| Crystal | Space group | System | Method | Result |
|---|---|---|---|---|
| La2Pt8P | Amm2, #38 | - | r²SCAN | formation energy -1.0 eV per atom |
| CuIr7 | Fm-3m, #225 | - | GGA-PBEsol | volume 14 Å³ per atom |
| CH4N2Se | Pmc2_1, #26 | external pressure of 3 GPa | HSE06+D3 | calculated band gap 3.7 eV |
| CsSrCO3F | P-6m2 | -3% biaxial strain in the (11-20) plane | LDA | electron effective mass 0.49 electron masses |